DFT results

sodium bismuthide (Na3Bi) [P63/mmc] | r²SCAN+rVV10 | density: 3.99 g/cm³ | energy above competing phases: 106 meV/atom | cohesive energy: 1.88 eV/atom | states at Fermi level: 0.12 per eV per atom [measured: density = 3.7 g/cm³ (X-ray density)]
Ca3PbSe4 [P4/mmm] | vdW-DF-cx | density: 5.04 g/cm³ | energy above competing phases: 14 meV/atom
ScP2 [C2/m] | r2SCAN meta-GGA | density: 3.11 g/cm³ | energy above competing phases: 237 meV/atom | cohesive energy: 4.49 eV/atom | states at Fermi level: 0.29 per eV per atom
Mg3NiAs2 [R3m], treated as non-magnetic | r2SCAN meta-GGA | density: 4.20 g/cm³ | cohesive energy: 3.03 eV/atom | states at Fermi level: 0.15 per eV per atom